DFT results

Compound, Space group, Case, Theory, Result, measured
orthorhombic B2 Co1 Fe5, #38, -, DFT-r2SCAN, E_f -0.21 eV per atom, -
Rb2LiAlF6, Fm-3m, -, DFT-r2SCAN, optical dielectric constant calculated with r2SCAN 2.11, -
monoclinic RbSiH3 (rubidium silanide), #11, -, r2SCAN+rVV10, E_f -0.20 eV per atom, -
LaPdSb, P63mc, -, the RPA on formation and cohesion (on PBEsol's orbitals), energy of formation from the elements within the RPA -1.21 eV per atom, -
trigonal Cl11 H3 N2 Si3, #143, -, r2SCAN+D4, density 1.38 g/cm3; formation energy with respect to competing phases 178 meV/atom, -
hexagonal Eu1 Se6 Ta3, #182, -, DFT-r2SCAN, max. atomic moment 6.76 Bohr magnetons; J_s 0.33 T; absolute DOS spin polarization at E_F 43 %; energy of the lowest non-ferromagnetic order relative to the ferromagnetic state 0.0 meV per magnetic atom, -
tetragonal silver indium selenide, -, -, r2SCAN+rVV10, computed energy band gap 0.37 eV, band gap = 1.18 eV
rhombohedral C2 Nb1 V1, #166, -, DFT-r2SCAN, V/N 10.1 A^3/atom, -
orthorhombic Cs1 Hf2 Se6, #71, -, r2SCAN+rVV10, V/N 26.2 A^3/atom, -
orthorhombic Pb1 Pt2 Rb2, #72, -, DFT-r2SCAN, E_f 0.01 eV per atom, -
tetragonal Cr1 F6 Mn1 Na1, #102, -, r2SCAN+U, max. atomic moment 4.26 Bohr magnetons; J_s 0.82 T; energy of the lowest non-ferromagnetic order relative to the ferromagnetic state 2 meV per magnetic atom, Cr1 F6 Mn1 Na1 (phase not stated): saturation moment per atom = 0.67 μB (4.2 K)
monoclinic LiOH·H2O, #8, -, r2SCAN+rVV10, density 1.57 g/cm3; formation energy with respect to competing phases 74 meV/atom; atomization energy per atom 3.70 eV per atom, LiOH(H2O) (C2/m): density = 1.51 g/cm³ (293 K)
hexagonal K1 Pt2 Zn3, #191, -, DFT-r2SCAN, magnetization M 0.00 μB/atom, -
monoclinic Fe1 Ni1 O5 P1, #15, transition: Néel, "PBE force theorem, Monte Carlo", AFM transition temperature T_N from force-theorem J_ij 442 K, -
monoclinic Bi9 O8 Te3, #12, -, DFT-r2SCAN, magnetization M 0.00 μB/atom, -
CsNiRhTe2, I-4m2, -, DFT-PBE, magnetization M 0.00 μB/atom, -